With r²SCAN-D4//ωB97X-D3(BJ), we obtain for the encounter complex of Pt(PF<sub>3</sub>)<sub>3</sub> and Si<sub>2</sub>H<sub>6</sub> en route to the oxidative-addition product Pt(SiH<sub>3</sub>)<sub>2</sub>(PF<sub>3</sub>)<sub>3</sub> in the gas phase (spin singlet) (remark: not checked against measurements) an enthalpy at 298 K relative to the separated reactants of -44.4 kJ/mol.
Calculations on the reactant complex of the gas-phase reaction Si(CH3)2(N(CH3)2)2 + cyclo[OSiH2OSiH2] → Si(CH3)2(N(CH3)2)(OSiH2OSiH2N(CH3)2) (singlet; second reactant: a molecular model of a siloxane ring of two Si; surface modeled: silica) with PBE0-D3(BJ)//ωB97X-D3(BJ) (remark: not checked against measurements) yield an enthalpy at 298 K relative to the separated reactants of -54.7 kJ/mol.
With ωB97M-V//ωB97X-D3(BJ), we obtain for the product complex of the gas-phase protolysis RuCp2 + HCOOH → Ru(HCOO)Cp + CpH (spin singlet) (remark: not checked against measurements) an enthalpy at 298 K relative to the separated reactants of 93.5 kJ/mol.
Calculations on the Nb(CH<sub>3</sub>)<sub>3</sub>Cl···SiH<sub>3</sub>Cl product complex formed by gas-phase abstraction from Nb(CH<sub>3</sub>)<sub>3</sub>Cl<sub>2</sub> by SiH<sub>3</sub> (spin multiplicity 2) with PBE0-D3(BJ)//ωB97X-D3(BJ) (remark: not checked against measurements) yield an enthalpy at 298 K relative to the separated reactants of -56.6 kJ/mol.
Calculations on an intermediate complex in the ligand exchange TiF<sub>4</sub> + BH<sub>3</sub> → TiHF<sub>3</sub> + BH<sub>2</sub>F in the gas phase (singlet, both breaking and forming bonds present) with r²SCAN-D4//ωB97X-D3(BJ) (remark: not checked against measurements) yield an enthalpy at 298 K relative to the separated reactants of -50.3 kJ/mol.
Calculations on the reactant complex of the gas-phase reaction Si(CH3)3(NHSi(CH3)3) + Si(OH)(OSiH3)3 → Si(OH)(CH3)3 + Si(CH3)3(NHSi(OSiH3)3) (singlet; second reactant: a molecular model of a lone silanol; surface modeled: silica) with PW6B95-D3(BJ)//ωB97X-D3(BJ) (remark: not checked against measurements) yield an enthalpy at 298 K relative to the separated reactants of -43.7 kJ/mol.
Calculations on the product complex of the gas-phase ligand exchange WOF4 + Si2H6 → WH(O)F3 + SiH3SiH2F (singlet) with r²SCAN-D4//ωB97X-D3(BJ) (remark: not checked against measurements) yield an enthalpy at 298 K relative to the separated reactants of -6.3 kJ/mol.
Calculations on the reactant complex of the gas-phase insertion SiH3N(CH3)2 + SiF2 → CH3N(CH3)SiH2SiHF2 (singlet) with PBE0-D3(BJ)//ωB97X-D3(BJ) (remark: not checked against measurements) yield an enthalpy at 298 K relative to the separated reactants of -73.9 kJ/mol.
Calculations on the reactant-complex minimum on the gas-phase potential energy surface for HfCl<sub>4</sub> + cyclo[OSiH<sub>2</sub>OSiH<sub>2</sub>] → Hf(OSiH<sub>2</sub>OSiH<sub>2</sub>Cl)Cl<sub>3</sub> (singlet; second reactant: a molecular model of a siloxane ring of two Si; surface modeled: silica) with r²SCAN-D4//ωB97X-D3(BJ) (remark: not checked against measurements) yield an enthalpy at 298 K relative to the separated reactants of -81.1 kJ/mol.
With ωB97M-V//ωB97X-D3(BJ), we obtain for the gas-phase Mo(CO)₅···SiH₃NHSiH₃ prereaction complex leading to MoH(N(SiH₃)₂)(CO)₅ (singlet; second reactant: a molecular model of an imide bridge; surface modeled: silicon nitride) (remark: not checked against measurements) an enthalpy at 298 K relative to the separated reactants of -94.9 kJ/mol.
With PBE0-D3(BJ)//ωB97X-D3(BJ), we obtain for the initial complex formed between Al(CH<sub>3</sub>)<sub>2</sub>Cl and SiF<sub>2</sub> in the gas phase en route to the insertion product Al(SiF<sub>2</sub>CH<sub>3</sub>)(CH<sub>3</sub>)Cl (spin singlet) (remark: not checked against measurements) an enthalpy at 298 K relative to the separated reactants of -82.1 kJ/mol.
With r²SCAN-D4//ωB97X-D3(BJ), we obtain for the product complex of the gas-phase reaction HfCpCl3 + Si(NH2)4 → Hf(NH2)CpCl2 + SiCl(NH2)3 (singlet; second reactant: a molecular model of an amino group; surface modeled: silicon nitride) (remark: not checked against measurements) an enthalpy at 298 K relative to the separated reactants of -83.5 kJ/mol.
With r²SCAN-D4//ωB97X-D3(BJ), we obtain for the reactant complex of the gas-phase abstraction TiCl4 + SiCl3 → TiCl3 + SiCl4 (doublet) (remark: not checked against measurements) an enthalpy at 298 K relative to the separated reactants of -14.1 kJ/mol.
Calculations on the product complex of the gas-phase protolysis ScCp3 + HCl → ScCp2Cl + CpH (singlet) with ωB97M-V//ωB97X-D3(BJ) (remark: not checked against measurements) yield an enthalpy at 298 K relative to the separated reactants of -139.0 kJ/mol.
With r²SCAN-D4//ωB97X-D3(BJ), we obtain for the reactant complex of the gas-phase protolysis Rh(acac)(cod) + HCl → Rh(cod)Cl + Hacac (singlet; Hacac: acetylacetone (enol), acac: acetylacetonate, cod: 1,5-cyclooctadiene) (remark: not checked against measurements) an enthalpy at 298 K relative to the separated reactants of -32.7 kJ/mol.
Calculations on the product complex of the gas-phase ligand exchange TiCpCl3 + AlH3 → TiHCpCl2 + AlH2Cl (spin singlet) with ωB97M-V//ωB97X-D3(BJ) (remark: not checked against measurements) yield an enthalpy at 298 K relative to the separated reactants of -141.2 kJ/mol.
Calculations on the reactant complex of the gas-phase protolysis GaF3 + HCOOH → Ga(HCOO)F2 + HF (singlet) with ωB97M-V//ωB97X-D3(BJ) (remark: not checked against measurements) yield an enthalpy at 298 K relative to the separated reactants of -144.7 kJ/mol.
Calculations on the product complex for the gas-phase abstraction reaction ReCl<sub>5</sub> + H → ReCl<sub>4</sub> + HCl (on the quartet potential energy surface) with PW6B95-D3(BJ)//ωB97X-D3(BJ) (remark: not checked against measurements; strong spin-orbit coupling is left out) yield an enthalpy at 298 K relative to the separated reactants of -194.8 kJ/mol.
With PW6B95-D3(BJ)//ωB97X-D3(BJ), we obtain for the reactant complex of the gas-phase abstraction Nb((CH3)3CN)(N(CH3)2)3 + H → Nb((CH3)3CN)(CH3NCH2)(N(CH3)2)2 + H2 (doublet) (remark: not checked against measurements) an enthalpy at 298 K relative to the separated reactants of -40.3 kJ/mol.
With r²SCAN-D4//ωB97X-D3(BJ), we obtain for the gas-phase adduct of MoCl<sub>4</sub> with SiH<sub>2</sub>Cl<sub>2</sub> preceding the silylation step that forms Mo(SiHCl<sub>2</sub>)Cl<sub>3</sub> and HCl (triplet electronic state) (remark: not checked against measurements) an enthalpy at 298 K relative to the separated reactants of -10.6 kJ/mol.
Calculations on the prereactive complex in the gas-phase abstraction reaction of RhCl₃ with CH₃ forming RhCl₂ and CH₃Cl (doublet) with PBE0-D3(BJ)//ωB97X-D3(BJ) (remark: not checked against measurements; a ground state's spin is unsure) yield an enthalpy at 298 K relative to the separated reactants of -220.2 kJ/mol.
Calculations on the reactant complex of the gas-phase ligand exchange NbBr5 + SiH3N(CH3)2 → Nb(N(CH3)2)Br4 + SiH3Br (singlet) with PBE0-D3(BJ)//ωB97X-D3(BJ) (remark: not checked against measurements) yield an enthalpy at 298 K relative to the separated reactants of -61.7 kJ/mol.
Calculations on the product complex of the gas-phase protolysis Ni(acac)2 + HCl → Ni(acac)Cl + Hacac (triplet; Hacac: acetylacetone (enol), acac: acetylacetonate) with ωB97M-V//ωB97X-D3(BJ) (remark: not checked against measurements; a ground state's spin is unsure) yield an enthalpy at 298 K relative to the separated reactants of -62.9 kJ/mol.
With PW6B95-D3(BJ)//ωB97X-D3(BJ), we obtain for the product-side complex on the gas-phase ligand-exchange pathway from NbF₅ + AlCl₃ to NbClF₄ + AlCl₂F (singlet) (remark: not checked against measurements) an enthalpy at 298 K relative to the separated reactants of -138.0 kJ/mol.
With r²SCAN-D4//ωB97X-D3(BJ), we obtain for the reactant complex of the gas-phase reaction HfCp2Cl2 + Si(O)(OSiH3)2 → Hf(OSiCl(OSiH3)2)Cp2Cl (singlet; second reactant: a molecular model of a silanone, which is an Si=O; surface modeled: silica) (remark: not checked against measurements) an enthalpy at 298 K relative to the separated reactants of -75.6 kJ/mol.
With PBE0-D3(BJ)//ωB97X-D3(BJ), we obtain for the reactant complex of the gas-phase oxidative addition Rh(Me-amd)(CO)2 + HCl → RhH(Me-amd)Cl(CO)2 (singlet; Me-amd: N,N'-dimethylacetamidinate) (remark: not checked against measurements) an enthalpy at 298 K relative to the separated reactants of -32.7 kJ/mol.
Calculations on the prereaction complex for gas-phase formation of Ti(OOH)Cl<sub>3</sub> and HCl from TiCl<sub>4</sub> and H<sub>2</sub>O<sub>2</sub> by protonolysis (spin singlet) with r²SCAN-D4//ωB97X-D3(BJ) (remark: not checked against measurements) yield an enthalpy at 298 K relative to the separated reactants of -36.5 kJ/mol.
With PW6B95-D3(BJ)//ωB97X-D3(BJ), we obtain for the product complex in the Al(SiH<sub>3</sub>)(CH<sub>3</sub>)<sub>2</sub> + HCl silylation channel of the gas-phase Al(CH<sub>3</sub>)<sub>2</sub>Cl + SiH<sub>4</sub> reaction (spin singlet) (remark: not checked against measurements) an enthalpy at 298 K relative to the separated reactants of 142.6 kJ/mol.
Calculations on the product-side complex on the gas-phase ligand-exchange pathway from RhCl₃ + AlH(CH₃)₂ to RhHCl₂ + Al(CH₃)₂Cl (singlet) with PW6B95-D3(BJ)//ωB97X-D3(BJ) (remark: not checked against measurements; a ground state's spin is unsure) yield an enthalpy at 298 K relative to the separated reactants of -408.2 kJ/mol.
With PW6B95-D3(BJ)//ωB97X-D3(BJ), we obtain for an intermediate complex in the ligand exchange NbBr<sub>5</sub> + Al(CH<sub>3</sub>)<sub>3</sub> → Nb(CH<sub>3</sub>)Br<sub>4</sub> + Al(CH<sub>3</sub>)<sub>2</sub>Br in the gas phase (singlet, both breaking and forming bonds present) (remark: not checked against measurements) an enthalpy at 298 K relative to the separated reactants of -79.4 kJ/mol.
With ωB97M-V//ωB97X-D3(BJ), we obtain for the product complex of the gas-phase protolysis Al(N(CH3)2)3 + HI → Al(N(CH3)2)2I + HN(CH3)2 (spin singlet) (remark: not checked against measurements) an enthalpy at 298 K relative to the separated reactants of -195.5 kJ/mol.
Calculations on the reactant complex of the gas-phase oxidative addition Rh(Me-amd)(CO) + NH3 → RhH(Me-amd)(NH2)(CO) (singlet; Me-amd: N,N'-dimethylacetamidinate) with ωB97M-V//ωB97X-D3(BJ) (remark: not checked against measurements) yield an enthalpy at 298 K relative to the separated reactants of -132.3 kJ/mol.